Simulation summary

AlN (P63mc) with S on 1.39% of the N sites (6.7×10²⁰ cm⁻³), periodic array of neutral dopants, at the undoped r2SCAN lattice, site symmetry m, no spin-orbit coupling by DFT-r2SCAN (remark: not checked against measurements) -> conduction-band velocity normalised to the undoped value, after correction for supercell folding, at the energy to which one electron per dopant would fill the band 0.94, unfolded conduction-band spectral weight at the Fermi level expected for one electron per dopant 87 %, fraction of conduction-band weight on sulfur at the level one electron per dopant would fill to 1.3 %, host CB weight on the substitution site before doping (at EF for one electron per dopant) 0.7 %
InAlP2 (P-4m2) with Cd on 12.5% of the In sites (1.4×10²¹ cm⁻³), ordered alloy, periodic array of neutral dopants, at the undoped r2SCAN lattice, no spin-orbit coupling by HSE06 on r2SCAN geometries (remark: not checked against measurements) -> doped-to-undoped band velocity ratio at the Fermi surface, corrected for supercell band folding 0.96, Fermi-surface spectral weight of the unfolded band 77 %, site-projected band weight on Cd (Fermi surface) 6.6 %, wavefunction weight of the undoped band on the replaced atom at kF 2.2 %
hexagonal ZnO (P63mc) with Bi substituting for 2.78% of the Zn atoms (1.2×10²¹ cm⁻³), periodic array of neutral dopants, at the undoped r2SCAN lattice, no spin-orbit coupling by TASK on r2SCAN geometries (remark: not checked against measurements) -> doped-to-undoped band velocity ratio at the Fermi surface, corrected for supercell band folding 0.89, Fermi-surface spectral weight of the unfolded band 82 %, site-projected band weight on Bi (Fermi surface) 4.9 %, wavefunction weight of the undoped band on the replaced atom at kF 1.2 %
zirconium-doped Zn2SnO4 (P4122) (Zr on 6.25% of Sn sites, 7.7 × 10²⁰ Zr atoms per cm³), periodic array of neutral dopants, at the undoped r2SCAN lattice, no spin-orbit coupling by DFT-r2SCAN (remark: not checked against measurements) -> conduction-band velocity normalised to the undoped value, after correction for supercell folding, at the energy to which one electron per dopant would fill the band 0.99, unfolded conduction-band spectral weight at the Fermi level expected for one electron per dopant 97 %, fraction of conduction-band weight on zirconium at the level one electron per dopant would fill to 0.2 %, host CB weight on the substitution site before doping (at EF for one electron per dopant) 1.3 %
InGaZnO4 (R3m) with Zr on 4% of the In sites (4.9×10²⁰ cm⁻³), crystal with Ga and Zn in separate layers, periodic array of neutral dopants, at the undoped r2SCAN lattice, no spin-orbit coupling by DFT-r2SCAN (remark: not checked against measurements) -> doped-to-undoped band velocity ratio at the Fermi surface, corrected for supercell band folding 0.99, Fermi-surface spectral weight of the unfolded band 99 %, site-projected band weight on Zr (Fermi surface) 0.2 %, wavefunction weight of the undoped band on the replaced atom at kF 1.2 %
heavily doped InP (F-43m) with 1.56% substitution of In by C ([C] = 3.1×10²⁰ cm⁻³), periodic array of neutral dopants, at the undoped r2SCAN+rVV10 lattice, site symmetry 3m, no spin-orbit coupling by LAK on r2SCAN geometries (remark: not checked against measurements; another form is close in energy, and other methods may prefer it) -> conduction-band velocity normalised to the undoped value, after correction for supercell folding, at the energy to which one electron per dopant would fill the band 0.89, unfolded conduction-band spectral weight at the Fermi level expected for one electron per dopant 61 %, fraction of conduction-band weight on carbon at the level one electron per dopant would fill to 0.6 %, host CB weight on the substitution site before doping (at EF for one electron per dopant) 1.0 %
MgZnO2 (Pmc21) with 6.25% of the Mg sites occupied by Mo (1.3×10²¹ cm⁻³), ordered alloy, periodic array of neutral dopants, at the undoped r2SCAN lattice, site symmetry 1, no spin-orbit coupling by HSE06 on r2SCAN geometries (remark: not checked against measurements; another form is close in energy, and other methods may prefer it) -> doped-to-undoped band velocity ratio at the Fermi surface, corrected for supercell band folding 0.96, Fermi-surface spectral weight of the unfolded band 90 %, site-projected band weight on Mo (Fermi surface) 7.5 %, wavefunction weight of the undoped band on the replaced atom at kF 0.6 %
InGaZnO4 (R3m) containing 1.4×10²¹ cm⁻³ of Y_In defects (11.1% of In sites), crystal with Ga and Zn in separate layers, periodic array of neutral dopants, at the undoped r2SCAN lattice, no spin-orbit coupling by LAK on r2SCAN geometries (remark: not checked against measurements) -> conduction-band velocity normalised to the undoped value, after correction for supercell folding, at the energy to which one electron per dopant would fill the band 1, unfolded conduction-band spectral weight at the Fermi level expected for one electron per dopant 96 %, fraction of conduction-band weight on yttrium at the level one electron per dopant would fill to 0.8 %, host CB weight on the substitution site before doping (at EF for one electron per dopant) 2.9 %
heavily doped CdTe (F-43m) with 6.25% substitution of Cd by Al ([Al] = 9.0×10²⁰ cm⁻³), periodic array of neutral dopants, at the undoped r2SCAN+rVV10 lattice, no spin-orbit coupling by TASK on r2SCAN geometries (remark: not checked against measurements) -> doped-to-undoped band velocity ratio at the Fermi surface, corrected for supercell band folding 0.98, Fermi-surface spectral weight of the unfolded band 94 %, site-projected band weight on Al (Fermi surface) 4.1 %, wavefunction weight of the undoped band on the replaced atom at kF 3.6 %
titanium-doped Zn2SnO4 (P4122) (Ti on 3.12% of Zn sites, 7.7 × 10²⁰ Ti atoms per cm³), periodic array of neutral dopants, site beside 6 O, at the undoped r2SCAN lattice, no spin-orbit coupling by TASK on r2SCAN geometries (remark: not checked against measurements) -> doped-to-undoped band velocity ratio at the Fermi surface, corrected for supercell band folding 0.98, Fermi-surface spectral weight of the unfolded band 98 %, site-projected band weight on Ti (Fermi surface) 1.5 %, wavefunction weight of the undoped band on the replaced atom at kF 0.5 %
diamond (space group Fd-3m) doped with 3.12 at.% substitutional germanium on carbon sites (5.5×10²¹ atoms/cm³), periodic array of neutral dopants, at the undoped r2SCAN lattice, no spin-orbit coupling by LAK on r2SCAN geometries (remark: not checked against measurements) -> conduction-band velocity normalised to the undoped value, after correction for supercell folding, at the energy to which one electron per dopant would fill the band 0.97, unfolded conduction-band spectral weight at the Fermi level expected for one electron per dopant 89 %, fraction of conduction-band weight on germanium at the level one electron per dopant would fill to 6.9 %, host CB weight on the substitution site before doping (at EF for one electron per dopant) 3.1 %
Te-substituted BAs (F-43m, As-site dopant fraction 3.12%, dopant concentration 1.1×10²¹ cm⁻³), periodic array of neutral dopants, at the undoped r2SCAN lattice, no spin-orbit coupling by TASK on r2SCAN geometries (remark: not checked against measurements) -> doped-to-undoped band velocity ratio at the Fermi surface, corrected for supercell band folding 0.99, Fermi-surface spectral weight of the unfolded band 96 %, site-projected band weight on Te (Fermi surface) 7.2 %, wavefunction weight of the undoped band on the replaced atom at kF 1.8 %
heavily doped AlAs (F-43m) with 1.56% substitution of As by C ([C] = 3.4×10²⁰ cm⁻³), periodic array of neutral dopants, at the undoped r2SCAN lattice, no spin-orbit coupling by TASK on r2SCAN geometries (remark: not checked against measurements) -> doped-to-undoped band velocity ratio at the Fermi surface, corrected for supercell band folding 0.98, Fermi-surface spectral weight of the unfolded band 97 %, site-projected band weight on C (Fermi surface) 0.9 %, wavefunction weight of the undoped band on the replaced atom at kF 1.3 %
2H-MoSe2 (P63/mmc) with O on 6.25% of the Se sites (2.0×10²¹ cm⁻³), bulk layered crystal, periodic array of neutral dopants, at the undoped r2SCAN+rVV10 lattice, no spin-orbit coupling by r2SCAN on r2SCAN+rVV10 geometries (remark: not checked against measurements) -> conduction-band velocity normalised to the undoped value, after correction for supercell folding, at the energy to which one electron per dopant would fill the band 0.84, unfolded conduction-band spectral weight at the Fermi level expected for one electron per dopant 84 %, fraction of conduction-band weight on oxygen at the level one electron per dopant would fill to 1.2 %, host CB weight on the substitution site before doping (at EF for one electron per dopant) 1.0 %
GaSb (F-43m) with Si on 3.12% of the Sb sites (5.5×10²⁰ cm⁻³), periodic array of neutral dopants, at the undoped r2SCAN+rVV10 lattice, no spin-orbit coupling by DFT-r2SCAN (remark: not checked against measurements) -> doped-to-undoped band velocity ratio at the Fermi surface, corrected for supercell band folding 0.99, Fermi-surface spectral weight of the unfolded band 99 %, site-projected band weight on Si (Fermi surface) 1.4 %, wavefunction weight of the undoped band on the replaced atom at kF 2.4 %
I-substituted ZnTe (F-43m, Te-site dopant fraction 6.25%, dopant concentration 1.1×10²¹ cm⁻³), periodic array of neutral dopants, at the undoped r2SCAN+rVV10 lattice, no spin-orbit coupling by DFT-r2SCAN (remark: not checked against measurements) -> doped-to-undoped band velocity ratio at the Fermi surface, corrected for supercell band folding 0.97, Fermi-surface spectral weight of the unfolded band 96 %, site-projected band weight on I (Fermi surface) 3.7 %, wavefunction weight of the undoped band on the replaced atom at kF 2.8 %